{"compound": "amorphous ternary oxide containing gallium and zinc in a mole ratio of 1 to 1", "system": "O atom (bonded to 1 Ga and 3 Zn; 3.60 Å from the defect) at interstitial H (charge +1; as a hydroxyl; nearest metals Zn at 2.4 Å, Zn at 2.4 Å, Zn at 2.5 Å, Ga at 2.6 Å and Ga at 2.7 Å)", "method": "r2SCAN meta-GGA", "remark": "such values missed their lab check; a learned potential made the glass; includes a lasting rearrangement of the glass", "¹⁷O quadrupolar coupling constant C_Q [MHz]": 1.82, "asymmetry η_Q of the quadrupole coupling tensor": 0.26}
{"compound": "amorphous Ga-Zn oxide (Ga:Zn = 1:5)", "system": "O atom (bonded to 4 Zn; 2.64 Å from the defect) at an O vacancy holding one H (charge +1; as H on metal; the missing O was bonded to 4 Zn; nearest metals Zn at 1.7 Å, Zn at 2.1 Å, Zn at 2.8 Å, Zn at 3.2 Å and Zn at 3.6 Å)", "method": "LAK on r²SCAN geometries", "remark": "such values missed their lab check; a learned potential made the glass; includes a lasting rearrangement of the glass", "¹⁷O quadrupolar coupling constant C_Q [MHz]": 1.65}
{"compound": "amorphous InGaZnO4 quenched at 3 K/ps", "system": "O atom (bonded to 3 In and 1 Zn at 2.06 to 2.29 Å), defect-free, quenched sample 8", "method": "r²SCAN with semicore states", "remark": "such values missed their lab check; a learned potential made the glass", "¹⁷O quadrupolar coupling constant C_Q [MHz]": 4.90}
{"compound": "amorphous phase of In-Ga-Zn-O with 4:1:1 cation stoichiometry", "system": "O atom (bonded to 3 In; 3.82 Å from the defect) at interstitial H (charge -1; as a hydroxyl; nearest metals In at 2.4 Å, In at 2.4 Å, In at 2.5 Å, In at 2.9 Å and Ga at 3.0 Å)", "method": "LAK on r²SCAN geometries", "remark": "such values missed their lab check; a learned potential made the glass; metals trap two of the electrons, and in HSE06 such forms are almost never as stable as charge +1; includes a lasting rearrangement of the glass", "¹⁷O quadrupolar coupling constant C_Q [MHz]": 4.37}
{"compound": "amorphous phase of In-Ga-Zn-O with 3:1:2 cation stoichiometry", "system": "O atom (bonded to 1 In, 1 Ga and 2 Zn at 1.88 to 2.35 Å), defect-free, quenched sample 7", "method": "r2SCAN meta-GGA", "remark": "such values missed their lab check; a learned potential made the glass", "¹⁷O quadrupolar coupling constant C_Q [MHz]": 3.15, "asymmetry η_Q of the quadrupole coupling tensor": 0.68}
{"compound": "amorphous In-Ga-Zn oxide (In:Ga:Zn = 1:1:2)", "system": "O atom (bonded to 1 Ga and 2 Zn; 2.71 Å from the defect) at an O vacancy holding one H (charge -1; as H on metal; the missing O was bonded to 1 In, 1 Ga and 2 Zn; nearest metals In at 1.7 Å, In at 2.1 Å, Zn at 2.2 Å, Ga at 2.7 Å and Zn at 3.2 Å)", "method": "LAK on r²SCAN geometries", "remark": "such values missed their lab check; a learned potential made the glass; metals trap two of the electrons, and in HSE06 such forms are almost never as stable as charge +1; includes a lasting rearrangement of the glass", "¹⁷O quadrupolar coupling constant C_Q [MHz]": 5.06}
{"compound": "amorphous ternary oxide containing indium and zinc in a mole ratio of 2 to 1", "system": "O atom (bonded to 2 In and 2 Zn; 2.66 Å from the defect) at interstitial H (charge -1; as H on metal; nearest metals Zn at 1.6 Å, Zn at 1.7 Å, In at 3.0 Å, Zn at 3.3 Å and In at 3.4 Å)", "method": "r2SCAN meta-GGA", "remark": "such values missed their lab check; a learned potential made the glass; usually not the lowest form at this charge; the sign means little, as η is near 1", "¹⁷O quadrupolar coupling constant C_Q [MHz]": 2.95, "asymmetry η_Q of the quadrupole coupling tensor": 0.91}
{"compound": "amorphous phase of In-Ga-Zn-O with 4:2:3 cation stoichiometry", "system": "O atom (bonded to 2 In and 1 Ga; 3.33 Å from the defect) at an O vacancy (charge 0; the missing O was bonded to 2 In and 2 Ga; nearest metals Ga at 1.5 Å, Ga at 1.9 Å, In at 2.4 Å, In at 2.5 Å and Zn at 3.5 Å)", "method": "HSE06 on r²SCAN geometries", "remark": "such values missed their lab check; a learned potential made the glass; it may ionize in a larger cell", "¹⁷O quadrupolar coupling constant C_Q [MHz]": 5.47}
{"compound": "amorphous In-Ga-Zn oxide (In:Ga:Zn = 2:3:1)", "system": "O atom (bonded to 1 In and 2 Ga; 3.28 Å from the defect) at interstitial H (charge +1; as a hydroxyl; nearest metals Ga at 2.4 Å, Ga at 2.5 Å, Ga at 2.8 Å, Ga at 2.8 Å and In at 3.2 Å)", "method": "LAK on r²SCAN geometries", "remark": "such values missed their lab check; a learned potential made the glass", "¹⁷O quadrupolar coupling constant C_Q [MHz]": 4.70}
{"compound": "amorphous phase of In-Ga-Zn-O with 5:1:3 cation stoichiometry", "system": "O atom (bonded to 2 In and 2 Zn; 3.77 Å from the defect) at an O vacancy holding one H (charge +1; as H on metal; the missing O was bonded to 1 Ga and 2 Zn; nearest metals Ga at 1.8 Å, Zn at 2.0 Å, Zn at 2.3 Å, Zn at 2.9 Å and Zn at 3.2 Å)", "method": "HSE06 on r²SCAN geometries", "remark": "such values missed their lab check; a learned potential made the glass", "¹⁷O quadrupolar coupling constant C_Q [MHz]": 1.10}
{"compound": "amorphous ternary oxide containing indium and zinc in a mole ratio of 5 to 1", "system": "O atom (of a hydroxyl; neighbours In at 2.27 Å (which has 5 O), In at 2.39 Å (6 O), In at 2.43 Å (6 O); H at 0.976 Å; 0.98 Å from the defect) at interstitial H (charge +1; as a hydroxyl; nearest metals In at 2.4 Å, In at 2.5 Å, In at 2.6 Å, In at 2.8 Å and In at 3.3 Å)", "method": "LAK on r²SCAN geometries", "remark": "such values missed their lab check; a learned potential made the glass", "¹⁷O quadrupolar coupling constant C_Q [MHz]": -6.09, "asymmetry η_Q of the quadrupole coupling tensor": 0.47}
{"compound": "amorphous phase of In-Ga-Zn-O with 1:2:1 cation stoichiometry", "system": "O atom (bonded to 1 In and 2 Ga; 2.69 Å from the defect) at an O vacancy (charge 0; the missing O was bonded to 1 In, 2 Ga and 1 Zn; nearest metals Ga at 1.6 Å, In at 1.6 Å, Zn at 1.9 Å, Ga at 3.2 Å and Ga at 3.2 Å)", "method": "r2SCAN meta-GGA", "remark": "such values missed their lab check; a learned potential made the glass; includes a lasting rearrangement of the glass", "¹⁷O quadrupolar coupling constant C_Q [MHz]": 5.36, "asymmetry η_Q of the quadrupole coupling tensor": 0.01}